DFT results

[RPBE] Ru transport along the Σ9 (221) symmetric [1-10]-tilt grain boundary in face-centered cubic Ir (remark: the same calculation in r2SCAN missed its lab check; not relaxed in its magnetic state): segregation energy from its most stable site in bulk Ir (negative if bound) = -0.05 eV